Within HSE06, the (010) surface of Mg5ZnO6 (Cmmm) (6.3 Å film) is found to have a theoretical bandgap of 3.78 eV. Within PBE+D3, TlAlPAs(11-20) surface (P3m1, #156) (4.1 Å thick film) is found to have a theoretical bandgap of 1.69 eV.